Q: What does rev-vdW-DF2 give for an ordered monolayer of the phosphonic acid C6H6F9O3P (R-PO(OH)2 → RPO3H* + ½ H2, R = 1H,1H,2H,2H-perfluorohexyl) on bare Rh(111) (2.3 molecules per nm², 1 per cell) (remark: this kind of calculation missed its lab check)?
A: The monolayer thickness (top atom of the uncoated surface to top atom of the molecules, excluding H) is 8.5 Å.

Task: estimate the G0W0@ωB97X-D3(BJ)//ωB97X-D3(BJ) result for gaseous Ru(CO)4(thf) (name: tetracarbonyl(tetrahydrofuran)ruthenium) (remark: not checked against measurements).
Answer: vertical ionization energy from occupied level 1 (counted from the HOMO, degenerate levels as one) 7.6 eV, vertical ionization energy from occupied level 2 (counted from the HOMO, degenerate levels as one) 9.3 eV, vertical ionization energy from occupied level 3 (counted from the HOMO, degenerate levels as one) 11.4 eV, vertical ionization energy from occupied level 4 (counted from the HOMO, degenerate levels as one) 13.0 eV, vertical ionization energy from occupied level 5 (counted from the HOMO, degenerate levels as one) 13.1 eV and vertical ionization energy from occupied level 6 (counted from the HOMO, degenerate levels as one) 13.5 eV

Task: estimate the r2SCAN+rVV10 result for the etch step HBr(g) → Br (on 1 Al) + H (on 1 O), with the surface's O-Al and O-Al formed (HBr splitting its H-Br bond, starting over Al and O) on pristine α-Al2O3(0001) (periodic surface cell, 1.37 nm² in area) (remark: not checked against measurements).
Answer: energy of the product relative to the separated reactants -2.14 eV and energy of reaction ΔEr for the same dissociation to the most energetically favorable product found (referenced to separated reactants, bonding not necessarily as written) -2.25 eV

Q: What does r2SCAN+rVV10 give for 2H-stacked MoS2 (P63/mmc) in which fluorine substitutes for 2.08% of the sulfur atoms (impurity density 7.7×10²⁰ cm⁻³) (bulk layered crystal, periodic array of neutral dopants, at the undoped r2SCAN+rVV10 lattice, a competing form, site symmetry 3m) (remark: not checked against measurements)?
A: The energy relative to the preferred form with site symmetry m is 0.22 eV, the average first-shell distance around fluorine is 2.261 Å, the F displacement from the substitutional site is 0.25 Å and the net magnetic moment per dopant is 0.94 Bohr magnetons.